First-principles data

Q: What does HSE06 give for CaSr3P3 (P2_13)?
A: The computed bandgap energy is 0.00 eV.

Q: What does r2SCAN give for Y2RaF8 (C2/m)?
A: The computed bandgap energy is 7.91 eV.

Q: What does r2SCAN shifted to the HSE06 gap give for LaSiP3 (P2_1/c)?
A: The long-wavelength refractive index is 3.27, the high-frequency dielectric constant ε∞ is 10.7, the refractive index at a wavelength of 589 nm is 3.81, the birefringence Δn at long wavelengths is 0.073, the Δn at 589 nm is 0.382 and the E_onset (direct absorption, α = 1/μm) is 1.70 eV.

Q: What does HSE06 give for C14H4Cl2N2O6 (P2_1/c)?
A: The computed minimum direct band gap is 3.19 eV and the bandgap calculated with spin–orbit coupling (SOC) is 3.16 eV.

Task: estimate the r2SCAN result for Sr3Pt4In4 (Immm).
Answer: DOS(EF) 0.43 per eV per atom

Task: estimate the r2SCAN+rVV10 result for Rb2TeS2 (Cmc21).
Answer: zz component of the Te electric-field-gradient tensor in its principal axis system -98.0 ×10²¹ V/m², EFG asymmetry parameter η at the Te site 0.28, zz component of the S electric-field-gradient tensor in its principal axis system 21.0 ×10²¹ V/m², EFG asymmetry parameter η at the S site 0.04, absolute value of eQV_zz/h at the sulfur nucleus 35.3 MHz and position of the highest-frequency peak in the sulfur NQR spectrum 17.6 MHz

Task: estimate the r2SCAN result for ScRh3B4 (P63/m).
Answer: K0 240 GPa

Task: estimate the r2SCAN+rVV10 result for C14H10Cl4Fe2N8 (P2_1/c).
Answer: K0 21 GPa

Task: estimate the r2SCAN shifted to the HSE06 gap result for HgLu2S4 (Fd-3m).
Answer: direct optical absorption coefficient α at λ = 589 nm 2.9 per μm and ideal PCE at 0.5 μm absorber thickness (direct transitions only) 30.1 %

Q: What does HSE06 give for AuBaTeF (P4/nmm)?
A: The computed bandgap energy is 1.46 eV.

Q: What does r2SCAN give for Al2Mn (C2/c)?
A: The DOS(EF) is 0.34 per eV per atom.

Q: What does r2SCAN give for Ba3InRuIrO9 (P63mc)?
A: The ΔEf is -2.08 eV atom⁻¹.

Task: estimate the r2SCAN result for NbNi2B4 (Immm).
Answer: reflectance (λ = 450 nm) 45 %, reflectance (λ = 550 nm) 51 %, reflectance (λ = 633 nm) 53 % and reflectance (λ = 650 nm) 54 %

Q: What does r2SCAN+rVV10 give for ScTe2 (Immm)?
A: The imaginary part of the interband dielectric function at 3 eV is 18 and the imaginary part of the interband dielectric function at 5 eV is 6.3.

Task: estimate the r2SCAN result for bismuth tin oxide (Cc).
Answer: 44 component of the elastic stiffness tensor in Voigt notation 66.6 GPa, 55 component of the elastic stiffness tensor in Voigt notation 55.6 GPa, 66 component of the elastic stiffness tensor in Voigt notation 61.0 GPa, 15 component of the elastic stiffness tensor in Voigt notation 19.8 GPa, 25 component of the elastic stiffness tensor in Voigt notation -0.7 GPa and 35 component of the elastic stiffness tensor in Voigt notation 1.4 GPa

Task: estimate the HSE06 result for BaNa6I8 (Fm-3m).
Answer: computed bandgap energy 4.64 eV

Task: estimate the r2SCAN shifted to the HSE06 gap result for LaCaON (P4/mmm).
Answer: refractive index for 589 nm light polarised normal to the c axis 2.57 and refractive index n in the crystallographic c direction at λ = 589 nm 2.24

Q: What does r2SCAN give for CsKU2O7 (P4/mmm)?
A: The VB1–VB2 splitting is 0.24 eV.

Q: What does r2SCAN give for AuAgBa2 (P2_1/m)?
A: The K0 is 28 GPa.

Q: What does r2SCAN give for Mo2DySbO9 (C2/c)?
A: The CBM effective mass is 2.70 mₑ.

Q: What does r2SCAN give for ZnNi2MnN (P4/mmm)?
A: The ρλ along the worst axis is 19.6 ×10⁻¹⁶ Ω m².

Q: What does r2SCAN+rVV10 give for AuAgK2Cl6 (C2/m)?
A: The ΔEf is -1.28 eV atom⁻¹.

Task: estimate the r2SCAN+U result for FeCoSr2O6 (I4/mmm).
Answer: volume scaling exponent of the magnetic moment 0.37 and hydrostatic bulk modulus 140 GPa

Q: What does r2SCAN give for La2PdPt3Al4 (P-4m2)?
A: The imaginary part of the interband dielectric function at 0.5 eV is 77, the imaginary part of the interband dielectric function at 0.75 eV is 56, the imaginary part of the interband dielectric function at 1 eV is 40, the imaginary part of the interband dielectric function at 1.25 eV is 21, the imaginary part of the interband dielectric function at 1.5 eV is 17 and the imaginary part of the interband dielectric function at 2 eV is 11.